DFT results

| Formula | Space group | Case | Method | Remark | ΔE_sub [eV] |
|---|---|---|---|---|---|
| Cu3Au-type Ir3Nb | - | substitutional zinc on the iridium site (Zn_Ir), 1 of 24 replaced | r2SCAN | doubtful | 1.00 |
| NbS (niobium(II) sulfide) | P3m1 | substitutional tin on the niobium site (Sn_Nb), 1 of 18 replaced | SCAN+rVV10 | doubtful: it includes the strain energy of another functional's geometry | 3.72 |
| Y2AgNi3Ge4 | C222 | Si substituting for Ge (site 2 of 3), 1 in 12 | PBEsol | - | -0.39 |
| Cd5STe4 | Cm | Tl substituting for Cd (site 1 of 5), 1 in 15 | r2SCAN | doubtful | 1.40 |